DFT results

Within r2SCAN+D3(BJ), NbMoS4 [No. 164] (-1.6% biaxial strain in the (0001) plane) is found to have a strain normal to the (0001) plane of 0.501 %.